Computed values

At the r2SCAN level, Ni4PdAlP (P4/mmm) shows an atomic volume of 11.9 A^3/atom.
At the r2SCAN level, RhIr2Pt2 (C2/m) shows an atomic volume of 14.5 A^3/atom.
According to r2SCAN+U, KSrPuCl6 (P-31c) has an atomic volume of 34.1 A^3/atom.
At the r2SCAN level, Sc4CoPd2 (R-3m) shows an atomic volume of 19.1 A^3/atom.